Simulation summary

[r2SCAN] Sc2Hf2N3 [C2/m]: cell volume per atom = 13 Å³/atom
[r2SCAN] TaNbGaB [P-3m1]: 5d orbital population per Ta atom (occupied states) = 3.9, tantalum 5d band centre (filled states only, Fermi level at zero) = -2.81 eV, 4d orbital population per Nb atom (occupied states) = 4.1, niobium 4d band centre (filled states only, Fermi level at zero) = -2.54 eV, 4s orbital population per Ga atom (occupied states) = 1.2, gallium 4s band centre (filled states only, Fermi level at zero) = -6.16 eV